Calculated properties

Calculations on monoclinic In₂GaAs₂Bi [Cm, No. 8] with GGA-PBEsol yield an E_form of -0.10 eV/atom.
With PET-MAD-S 1.6 (machine-learned potential), we obtain for Ra4AsP3H4 [R3m] an elastic tensor component C44 of 19.56 GPa, a maximum phonon frequency at Γ (simulation cell) of 2212 cm⁻¹, a mixing energy relative to RaAsH and RaPH in the R3m structure of 3.108 meV/atom, a Poisson's ratio (Voigt–Reuss–Hill average) of 0.350, a longitudinal acoustic velocity (polycrystalline average) of 2.841 km/s and a polycrystalline shear wave velocity of 1.365 km/s.
With r²SCAN, we obtain for orthorhombic CdBe₂S₂Se [Imm2, No. 44] (uniaxial strain ε = +1.6% along [100]) a largest Se–ligand distance in the first coordination shell of 2.241 Å and an average Poisson strain of -0.350 %.
Calculations on tetragonal TaIr₂Cu [I4/mmm, No. 139] ((001) biaxial strain, ε = -0.8%) with PET-MAD-S 1.6 (machine-learned potential) yield a softest optical mode frequency at q = 0 (negative if unstable) of 127.0 cm⁻¹.
Calculations on cubic Hf₃MoC₄ [Pm3̄m, No. 221] with GGA-PBEsol yield a density of electronic states g(E) within roughly 0.2 eV on either side of the Fermi level of 0.347 states/eV per atom, a VRH shear modulus G of 196.0 GPa, a Young's modulus (Voigt–Reuss–Hill average) of 475.5 GPa, an elastic tensor component C11 of 586.4 GPa, an elastic tensor component C12 of 120.9 GPa and an elastic tensor component C44 of 174.7 GPa.
Calculations on hexagonal LaSiGe [P6/mmm, No. 191] with MACE-MPA-0 (machine-learned potential) yield an E_form of -0.65 eV/atom.
With PET-OMat-S (machine-learned potential), we obtain for cubic Ba₂IrZnO₆ [Fm3̄m, No. 225] ((001) biaxial strain, ε = -2%) (remark: not the ground state) a strain energy of 5.944 meV/atom and an avg. in-plane stress (+ = tension) of -3.587 GPa.
Calculations on tetragonal Sr₂ScAgO₄ [P4/mmm, No. 123] with MACE-MPA-0+D3(BJ) (machine-learned potential) yield an average volume per atom of 17.1 Å^3/atom.
With r²SCAN, we obtain for SrPbHf2O6 [Imm2] (+1% uniaxial strain along [001]) a softest optical mode frequency at q = 0 (negative if unstable) of 38.90 cm⁻¹, an average electronic part of the relative permittivity of 4.895 and a static refractive index n(0) averaged over directions of 2.212.
Calculations on hexagonal Ba₂Ag₂SnAs [P6̄m2, No. 187] with r²SCAN yield an average volume per atom of 30.5 Å^3/atom.
Calculations on cubic HfIn₃N₄ [Pm3̄m, No. 221] with GGA-PBEsol yield an E_form of -0.24 eV/atom.
With TM, we obtain for orthorhombic SrMgPtSi₂ [F222, No. 22] a density of electronic states g(E) within roughly 0.4 eV on either side of the Fermi level of 0.349 states/eV per atom.